First-principles data

HISS gives an isolated sheet of Br2 Co1 O3 Sb2 (P$\bar{1}$, triclinic) (2 layers) (remark: not the ground state) a magnetic moment of 0.38 μB per atom.
BEEF-vdW gives Mg3La2Co2 (C2/m) a magnetic moment of 0.14 μB per atom.
HISS predicts that C1 Fe2 Si2 Tb2 (C2/m, monoclinic) has a magnetic moment of 1.79 μB per atom.
HISS gives MnSbSe2Br (Pnma) (remark: not the ground state) a magnetic moment of 1.00 μB per atom.